Butanethiol adsorbed on bare Ir(111) (1.02 nm² cell) was studied in r2SCAN+rVV10, where its shortest distance from the molecule's S to the surface's Ir equals 2.31 Å and its net Bader charge of the adsorbed molecule equals 0.23 e.